Formula & Symmetry & Case & Functional & Remark & Result \\
\hline
K2PbBe2F8 & R-3m & - & PET-MAD corrected by r2SCAN, by classical dynamics & an upper limit & log₁₀ of the MD-simulated 800 K F self-diffusivity D* (defect-free lattice, DFT-corrected machine-learning potential, may be an upper limit) -8.29 cm²/s; log F-ion conductivity (or upper bound) of the defect-free crystal at 800 K -3.29 log₁₀ of S/cm \\
CdPbF₄ & P2/c & element: F, temperature: 800, vacancies: 0 & PET-MAD corrected by r2SCAN, by classical dynamics & - & log₁₀ of the MD-simulated 800 K F self-diffusivity D* (defect-free lattice, DFT-corrected machine-learning potential, may be an upper limit) -5.03 cm²/s; log F-ion conductivity (or upper bound) of the defect-free crystal at 800 K 0.19 log₁₀ of S/cm; activation energy of fluorine self-diffusion in the defect-free crystal from molecular dynamics with a DFT-corrected interatomic potential 0.28 eV \\